{"formula": "NiAs-type TiSe", "sg": "P63/mmc", "xc": "DFT-r2SCAN", "small-sphere absorption in water over the 400–700 nm range [μm²/μm³]": 24, "small-sphere absorption in water over the 700–1350 nm range [μm²/μm³]": 7.2}
{"formula": "IrPd2Sn4 intermetallic", "sg": "R-3m", "xc": "DFT-r2SCAN", "small-sphere absorption in water over the 400–700 nm range [μm²/μm³]": 14, "small-sphere absorption in water over the 700–1350 nm range [μm²/μm³]": 5.9}